Computed values

| formula | symmetry | case | method | remark | result |
|---|---|---|---|---|---|
| gaseous CH2NH2 | - | name: aminomethyl radical | ωB97M-V//ωB97X-D3(BJ) | the ion is at best metastable | C-centred 2p character of the orbital holding the additional electron in the structurally relaxed anion 82 %; C-centred 2s character of the orbital holding the additional electron in the structurally relaxed anion 8 %; H-centred 1s character of the orbital holding the additional electron in the structurally relaxed anion 5 %; RMS radius of the excess-electron orbital in the relaxed anion 1.5 Å |
| aqueous conversion of [CeBr(H2O)8]²⁺ (tricapped trigonal prismatic, doublet) to [CeBr(H2O)6]²⁺ (pentagonal bipyramidal, doublet) | - | water gained or lost referenced to the liquid | r²SCAN-D4/SMD//B3LYP-D4 with no outer waters | not checked against measurements; Ce's f orbital was held fixed, which can move it by several kJ/mol | change in standard Gibbs free energy at 25 °C 21.0 kJ/mol |
| amorphous InGaZnO₄ generated with a cooling rate of 270 K/ps | - | In atom (bonded to 6 O; 2.69 Å from the defect) at interstitial H (charge -1; as a hydroxyl; nearest metals Zn at 2.5 Å, In at 2.7 Å, Ga at 2.9 Å, In at 3.0 Å and In at 3.0 Å) | HSE06 on r²SCAN geometries | such values missed their lab check, which had only other elements; a learned potential made the glass; it may ionize in a larger cell; metals trap two of the electrons, and in HSE06 such forms are almost never as stable as charge +1 | C_Q (e²qQ/h) of ¹¹⁵In 103 MHz |
| the aqueous oxidation of the Si-H bond of Si(SiH3)2F-H (a cluster model of silicon) by H2O2 | - | 3 further explicit waters, etchant at 1 mol/L, multistep oxidation | DLPNO-CCSD(T)/CBS//B3LYP-D4 plus ωB97M-V/SMD solvation | this method missed its lab check; in ωB97M-V/SMD it lies below a neighboring minimum, so is no barrier from that side | ΔG_TS1 referenced to the separate reactants (Si–O bond making and H transfer, T = 25 °C) 50.4 kJ/mol |
| monoclinic ZrO2 | P21/c | interstitial Zr, charge +3, spin 1/2, about C1 symmetry, nucleus: O with 4 Zr at 2.04 to 2.33 Å, 4.31 Å from the atom with the most spin | HSE06 | - | a_iso(¹⁷O) -1.05 MHz; oxygen-17 anisotropic hyperfine constant b, defined by A∥ = a + 2b -3.39 MHz; ¹⁷O quadrupolar coupling constant CQ 1.31 MHz; EFG asymmetry parameter η 0.55; Voronoi atomic spin population ρ 0.025 electrons; site-projected net spin of p character (PAW sphere) 0.011 electrons |
| polar orthorhombic (Pca21) Hf₀.₅Zr₀.₅O₂ with Al on 6.25% of the cation sites and compensating vacancies on 1.56% of the O sites | - | (001) film, +2% biaxial strain, one Hf₁₅Zr₁₅Al₂O₆₃ SQS | r²SCAN+rVV10 | - | density 7.755 g/cc; effective polar phonon wavenumber 270 cm^-1 |
| C6* (chain) → CCCC* + C2* on Co/Si-terminated CoSi(100) | - | chain-C6: a chain of bare carbon atoms | harmonic transition-state theory on optB88-vdW//rev-vdW-DF2 | the same calculation in rev-vdW-DF2 missed its lab check on barriers; the barrier may be far too high, as the path may not begin at the reactant's lowest pose | log10(kf/s⁻¹) at 200 °C -0.1; log10(kf/s⁻¹) at 300 °C 2.1; log10(kf/s⁻¹) at 400 °C 3.6; log10 of the reverse rate constant in s⁻¹ at 300 °C, per site at unit coverages 8.0 |
| the gas-phase protolysis Ru(C2H5)Cp(CO)2 + HCOOH → Ru(HCOO)Cp(CO)2 + C2H6 | - | - | ωB97M-V//ωB97X-D3(BJ) | this method missed its lab check on transition metals' reaction enthalpies | ΔHr(T = 298 K) -56.5 kJ/mol; Gibbs free energy of the products relative to the reactants at 100 °C and 1 bar -48.8 kJ/mol; Gibbs free energy of the products relative to the reactants at 200 °C and 1 bar -46.6 kJ/mol; Gibbs free energy of the products relative to the reactants at 300 °C and 1 bar -44.4 kJ/mol; Gibbs free energy of the products relative to the reactants at 400 °C and 1 bar -42.2 kJ/mol |
| diamond-cubic Ge | Fd-3m | interstitial Ta, in the lowest form on its migration path | PBEsol | the same calculation in r2SCAN missed its lab check | lowest principal value of the defect elastic dipole, q = +1, Fermi energy at the valence-band maximum (expansion positive) 6.9 eV; middle of the three eigenvalues of the elastic dipole P, charge state q = +1, Fermi level pinned at the VBM, P > 0 for expansion 7.8 eV; highest elastic dipole principal value for the defect with charge +1, Fermi level at the top of the valence band (expansion positive) 7.8 eV |
| the aqueous equilibrium [NbOF3(OH)(H2O)]⁻ ⇌ [NbOF3(OH)2]²⁻ + H⁺ | - | - | r²SCAN-D4/SMD//B3LYP-D4 with 12 explicit outer waters | the same calculation in ωB97M-V/SMD missed its lab check; the method's mean absolute error on like measurements is 2.6 log units | negative base-10 logarithm of the acid dissociation constant at 25 °C 4.7 |
| gaseous GeH2Cl | - | name: chlorogermyl radical | binary-encounter-Bethe (BEB) theory on Hartree-Fock orbitals with an ωB97M-V threshold | not checked against measurements | electron energy E_max at peak ionization cross section 62 eV |
| monoclinic HfO2 | P21/c | Ca on Hf's site next to N on O's site, charge 0, at a 3-fold site of O, C1 symmetry, local vibrational mode: the only one, mainly a stretch of O-N | HSE06 at r²SCAN's lattice | its lab check passed, but had no case like this | harmonic frequency 1100 cm^-1 |